Calculated properties

| formula | space group | case | functional | remark | result |
|---|---|---|---|---|---|
| marcasite-type iron diselenide | - | vacancy on the iron sublattice (V(Fe)) | r2SCAN with HSE06 band edges | further charges may be stable | unpaired-spin count for q = 0 2; unpaired-spin count for q = -1 1; unpaired-spin count for q = -2 0.00 |
| monoclinic hafnia | - | silver at an interstitial site (Ag(i)) | r2SCAN with HSE06 band edges | further charges may be stable | zero-phonon line (ZPL) for electron capture at q = +2 4.10 eV; dFC (electron capture, initial charge state +2) 1.33 eV; luminescence band maximum for radiative capture of an electron by the defect with charge +2 2.77 eV; spectral width of the emission at T = 300 K (e⁻ capture, initial q = +2) 0.72 eV |
| KV(HPO3)2 | Cmc21 | neutral P vacancy, site 4a at 0 0.5 0.85, P-rich | r2SCAN+U | - | unrelaxed formation energy E_f 13.12 eV; change in total magnetization -3 μ_B |
| Ga4HgSb4Te | R3m, rhombohedral | antisite gallium on the mercury sublattice (Ga(Hg)), at the defect's most favorable μ limit | r2SCAN+rVV10 with HSE06 band edges | - | formation energy in the +1 charge state with the Fermi level at the valence band maximum -0.22 eV; formation energy in the 0 charge state with the Fermi level at the valence band maximum 0.35 eV; formation energy in the -1 charge state with the Fermi level at the valence band maximum 1.68 eV |
| Ag2CaO4 | I4_1/a, tetragonal | vacancy on the silver sublattice (V(Ag)), reservoirs: phases into which the host would decompose | r2SCAN with HSE06 band edges | - | formation energy with the Fermi level at midgap 3.06 eV |
| BaNiF6 (barium hexafluoronickelate(IV)) | R-3m, rhombohedral | (01-12) surface, terminated by F over 2 F, from the bulk band edges | hybrid DFT (HSE06) | - | conduction band minimum below the vacuum level 6.42 eV |
| Sr7ZrB6O18 | R-3, rhombohedral | self-trapped hole polaron | DFT (r2SCAN) | - | energy gain of the trapped state over the delocalized state 1.04 eV; height of the level above the top of the valence band 2.47 eV; lattice deformation energy 1.43 eV |
| K2ReOCl5 | Pnma | (001) surface, ending in Cl over O, Cl and Cl, from the bulk band edges | r2SCAN+rVV10 | - | ionisation energy 5.63 eV |
| double perovskite strontium magnesium molybdate | I4/m, tetragonal | - | DFT (r2SCAN) | - | energy above the convex hull 0.0 meV atom⁻¹; E_coh 5.70 eV per atom; mass per unit volume 5.29 g/cm^3 |
| CaAl2Si2-type Cd2BaAs2 | - | antisite arsenic on the cadmium sublattice (As(Cd)) | hybrid DFT (HSE06) | further charges may be stable | transition level ε(+/0) measured from the VBM 0.98 eV; transition level ε(+/0) measured down from the CBM 0.00 eV |
| wurtzite silicon carbide | - | phosphorus dopant on a silicon site (P(Si)), at the defect's most favorable μ limit | r2SCAN with HSE06 band edges | further charges may be stable | formation energy with the Fermi level at midgap 0.31 eV |
| ThHTeI | R3m, rhombohedral | - | r2SCAN+rVV10 | - | exfoliation energy 18.8 meV/Å²; E_exfoliation 70 meV atom⁻¹; vacuum level shift ΔE_vac across the layer 1.15 eV; monolayer thickness between outermost atomic centers 4.22 Å |